Crystal, Space group, Theory, Electronic contribution to the dielectric constant
Ca₂AlF₇, Pnma, r2SCAN, 2.07